Ru3Co4Ag (Cm, #8) | PET-OMat-S (machine-learned potential) | bulk modulus K 189 GPa
C7H6ClNO2 (P-1, #2), at 3 GPa | rVV10 | hole conductivity effective mass (directional harmonic mean) 2.875 m₀
SiP2O6F2 (P-3, #147), (0001)-plane biaxial strain: +1.5%, cell clamped out of plane | HSE06+D3 (remark: doubtful) | hole conductivity effective mass (directional harmonic mean) 2.572 m₀
ordered Ga0.75Al0.25N (P3m1, #156), +0.8% strain applied along the [0001] axis | GFN1-xTB (tight binding) | elastic strain energy 0.454 meV per atom | applied uniaxial stress (σ > 0 for tension) 1.390 GPa
TaWSi4 (P4/nmm, #129) | WC | DOS near EF (about ±0.4 eV) 0.213 states/eV per atom
LiSr2AgP2 (P-6m2) | PBEsol | ΔHf -0.89 eV/atom
ZnMoO4 (C2/c, #15) | rVV10 | hole conductivity effective mass (directional harmonic mean) 1.419 m₀ | Hill-averaged shear modulus GH 33.92 GPa | Hill-averaged Young's modulus 85.61 GPa | Poisson's ratio (Voigt–Reuss–Hill average) 0.262
NiGeO3 (R32, #155) | SevenNet-l3i5 (machine-learned potential) | average volume per atom 9.9 Å^3/atom
NaHg2InS4 (Cm, #8) | PET-MAD-S 1.6 (machine-learned potential) (remark: without LO-TO splitting) | highest Γ-point phonon frequency 333 cm^-1
VSe2 (R3m, #160) | rev-vdW-DF2 | average volume per atom 19.6 Å^3/atom
La2CI2 (P-3m1) | rev-vdW-DF2 (remark: without LO-TO splitting) | highest Γ-point phonon frequency 409 cm^-1
Mn3CoGa4 (P4/mmm, #123), ε_biax = +2% in the (110) plane | BEEF-vdW | net spin moment 0.92 μ_B/atom
LiNbRuPb (F-43m, #216) | GAM | bulk modulus K 128 GPa
Ru5Co2Ni (R-3m) | MACE-MPA-0 (machine-learned potential) (remark: without LO-TO splitting) | highest Γ-point phonon frequency 327 cm^-1
BaCaBiF (P4/nmm, #129) | r²SCAN | average volume per atom 30.6 Å^3/atom
SrNbNO2 (Ima2, #46), at 5 GPa | HSE06 | maximum distance from O to its first-shell neighbors 1.997 Å | volume change -3.288 %
Fe2Co7 (P-62m, #189) | PET-OMat-S (machine-learned potential) | ΔHf 0.06 eV/atom
Ta2Ru5 (R-3m, #166) | r2SCAN+SOC | DOS near EF (about ±0.2 eV) 1.150 states/eV per atom
ZrCu2Ga (P63/mmc, #194) | PET-MAD-S 1.6 (machine-learned potential) | Hill-averaged shear modulus GH 58.43 GPa | Hill-averaged Young's modulus 151.8 GPa | elastic modulus C11 206.7 GPa | elastic modulus C12 113.4 GPa | elastic modulus C13 74.05 GPa | elastic modulus C33 199.8 GPa
LiCrS2 (C2/m, #12) | PBEsol | mass per unit volume 3.424 g/cm³ | nearest-neighbor distance averaged over all atoms 2.418 Å | cell parameter a 5.818 Å | unit cell dimension b 3.442 Å | cell length c 5.960 Å | angle β between the conventional lattice vectors a and c 90.50 deg [expt.: LiCrS2 (ordered NiAs type, P-3m1): density 3.26 g/cm³ (X-ray density, X-ray diffraction)]
Pb3SeO6 (R-3, #148) | HSE06 | mass per unit volume 9.035 g/cm³ | nearest-neighbor distance averaged over all atoms 2.010 Å | cell parameter a 6.203 Å | cell length c 13.18 Å | average first-shell bond length around the Pb site 2.717 Å
AuAgIn2 (P3m1), at 2 GPa | TPSS (remark: doubtful) | mean magnitude of the group velocity on the Fermi surface 9.596 10⁵ m/s
Ca3Ta2O3Se4 (P63, #173) | SevenNet-l3i5 (machine-learned potential) | average volume per atom 20.7 Å^3/atom
LuMnRh2 (Pmmm, #47) | MS0 (remark: doubtful: it includes the strain energy of another functional's geometry) | ΔHf -0.66 eV/atom
Ta3WTi2C6 (P-3m1, #164) | PBEsol | elastic modulus C33 560.9 GPa | elastic modulus C44 253.7 GPa | Poisson's ratio (Voigt–Reuss–Hill average) 0.220 | speed of sound (longitudinal, polycrystalline) 7.232 km/s | speed of sound (shear waves, polycrystal) 4.333 km/s | Debye temperature from elastic constants 651.9 K
MgCu2F8 (I422, #97) | r²SCAN | calculated lowest direct bandgap 1.418 eV
Bi2Sb4Se9 (P-1, #2) | HSE06+D3(BJ) | effective mass of electrons 0.14 m₀
ZnCuAl4O8 (F-43m, #216), at 2 GPa | PBEsol | DOS near EF (about ±0.4 eV) 0.244 states/eV per atom | spin polarisation of the electronic states near the Fermi level -77.94 % | largest atomic spin magnetic moment 0.606 μB
RuPtAgAl (F-43m) | PBEsol | net spin moment 0.18 μ_B/atom
AgCu5P (P4/mmm), +1.2% biaxial strain in the (100) plane | PBEsol | calculated band-gap energy 0.00 eV
C14H10 (P21, #4), at 4 GPa | rVV10 (remark: doubtful: the cell isn't fully relaxed) | calculated lowest direct bandgap 2.410 eV
BaSrZr2O6 (Amm2, #38), ε_biax = +1% in the (100) plane | SevenNet-0+D3(BJ) (machine-learned potential) | elastic strain energy 2.914 meV per atom | mean in-plane normal stress in the tension-positive convention 3.027 GPa